* clean (111) surface of rhodium, Si atom (in C4H13NSi2; bonded to N and 3 C) of reacted SiMe3(NHSiMe3) (split into C4H13NSi2 (on Rh) and 2 × CH3 (on Rh)), adsorption density 1.01 nm⁻²: r²SCAN on r²SCAN+rVV10 geometries (remark: other products may be lower; the hole is probably overscreened in this small cell) q_Bader(Si) with the core hole (hole charge included) 2.11 e, screening electrons gained by the adsorbate with the core hole (Bader count, which overstates charge transfer) 0.61
* bare Mo(110), Si atom (bonded to 2 H and 2 Cl, and to 3 Mo of the surface) of intact adsorbed SiH2Cl2, coverage 0.89 per nm²: r²SCAN on r²SCAN+rVV10 geometries (remark: at best metastable, as a reacted form is lower) atoms-in-molecules (AIM) charge on Si in the ground state 1.63 e, q_Bader(Si) with the core hole (hole charge included) 0.67 e, screening electrons gained by the adsorbate with the core hole (Bader count, which overstates charge transfer) 1.03